Simulation summary

trigonal SnHgS2 (P3m1) by DFT-PBEsol → lowest optical phonon at the zone centre (negative if imaginary) 18.89 cm⁻¹
orthorhombic Ba3Ti2O7 (Fmm2), -2.25% uniaxial strain along [010], other dimensions held by DFT-PBEsol → lowest optical phonon at the zone centre (negative if imaginary) 77.87 cm⁻¹, mean electronic relative permittivity 5.542, long-wavelength refractive index (mean over directions) 2.354
monoclinic Pt3TeS5 (Cm), -1.5% uniaxial strain along [010] by r2SCAN+D3(BJ) → lowest optical phonon at the zone centre (negative if imaginary) 56.94 cm⁻¹
cubic LiTaIrAl (F-43m), at 4 GPa by DFT-r2SCAN → lowest optical phonon at the zone centre (negative if imaginary) 178.8 cm⁻¹, mean electronic relative permittivity 18.42, long-wavelength refractive index (mean over directions) 4.292, birefringence (extraordinary less ordinary index) 0.000
rhombohedral CsIrTe2 (R-3m), +0.75% uniaxial strain along [0001] by r2SCAN+D3(BJ)-ATM → lowest optical phonon at the zone centre (negative if imaginary) 50.71 cm⁻¹
tetragonal TaRu5Si4 (P4/mmm) by DFT-HSE06 (remark: doubtful) → lowest optical phonon at the zone centre (negative if imaginary) -51.78 cm⁻¹
tetragonal Ga4As2PSb (I-4) by DFT-HSE06 → lowest optical phonon at the zone centre (negative if imaginary) 79.20 cm⁻¹
cubic MgInGa4S8 (F-43m) by CHGNet 0.3.0 (machine-learned potential) → lowest optical phonon at the zone centre (negative if imaginary) 18.20 cm⁻¹
tetragonal Sc3AlN4 (I4/mmm), at 10 GPa by DFT-PBEsol → lowest optical phonon at the zone centre (negative if imaginary) 172.7 cm⁻¹
white tin (Sn), +0.5% uniaxial strain along [100] by optB88-vdW → lowest optical phonon at the zone centre (negative if imaginary) 41.08 cm⁻¹
tetragonal RbMgTlF4 (I4mm), +2.4% biaxial strain in the (001) plane by r2SCAN+D4 → lowest optical phonon at the zone centre (negative if imaginary) 49.17 cm⁻¹, mean electronic relative permittivity 2.590, long-wavelength refractive index (mean over directions) 1.609, birefringence (extraordinary less ordinary index) -0.045
orthorhombic Zr2Nb2CB3 (Cmmm) by DFT-PBEsol → lowest optical phonon at the zone centre (negative if imaginary) 190.2 cm⁻¹, electron-phonon coupling constant λ 0.234, electrons' mean free path at 300 K 18.46 nm
cubic BaMoO3, +2.4% biaxial strain in the (001) plane by PBEsol+U → lowest optical phonon at the zone centre (negative if imaginary) 123.9 cm⁻¹
tetragonal In6P3As2Sb (P-4m2) by DFT-r2SCAN → lowest optical phonon at the zone centre (negative if imaginary) 36.25 cm⁻¹, mean lattice thermal conductivity at 300 K 16.92 W/(m K), lattice thermal conductivity across the c axis at 300 K 19.15 W/(m K), lattice thermal conductivity along the c axis at 300 K 12.46 W/(m K), mean lattice thermal conductivity at 300 K with a single isotope of each element 16.97 W/(m K)
hexagonal BaRh3Sn2 (P6/mmm) by SevenNet-0 (machine-learned potential) → lowest optical phonon at the zone centre (negative if imaginary) 32.73 cm⁻¹
MoAu3 (R-3m), on the lattice of MoPd3 by EAM (force field) → lowest optical phonon at the zone centre (negative if imaginary) 44.85 cm⁻¹
rhombohedral CsNa2BiBr6 (R3), +1.2% biaxial strain in the (0001) plane by DFT-r2SCAN → lowest optical phonon at the zone centre (negative if imaginary) 28.64 cm⁻¹, mean electronic relative permittivity 3.199, long-wavelength refractive index (mean over directions) 1.789, birefringence (extraordinary less ordinary index) -0.021
monoclinic Co2CuAl5 (Pm) by MACE-MPA-0 (machine-learned potential) → lowest optical phonon at the zone centre (negative if imaginary) 95.35 cm⁻¹
trigonal Zr2SSeTe2 (P3m1) by DFT (LDA) → lowest optical phonon at the zone centre (negative if imaginary) 27.73 cm⁻¹
tetragonal Cs4RbCuO2Se (P4/mmm) by DFT-PBEsol → lowest optical phonon at the zone centre (negative if imaginary) 16.18 cm⁻¹
triclinic CuC2NH2Br (P-1), -2.4% biaxial strain in the (010) plane by r2SCAN+D3(BJ) → lowest optical phonon at the zone centre (negative if imaginary) 44.78 cm⁻¹
MgCeSn (I4/mmm), +3% biaxial strain in the (100) plane, other dimensions held by PET-OMat-S (machine-learned potential) → lowest optical phonon at the zone centre (negative if imaginary) 55.10 cm⁻¹
Sn5Se3Te2 (Immm), on the lattice of Pb5Se3Te2 by DFT-r2SCAN → lowest optical phonon at the zone centre (negative if imaginary) -89.68 cm⁻¹
RuPdZn2 (Fm-3m) by HISS → lowest optical phonon at the zone centre (negative if imaginary) 186.0 cm⁻¹